| crystal | case | method | remark | quadrupole coupling C_Q of ¹⁷O [MHz] |
|---|---|---|---|---|
| amorphous InGaZnO4 of low density (5.24 g/cm³) | O atom (bonded to 1 In, 1 Ga and 1 Zn at 1.87 to 2.10 Å), defect-free, quenched sample 1 | r2SCAN with semicore states | such values missed their lab check; a learned potential made the glass | 4.90 |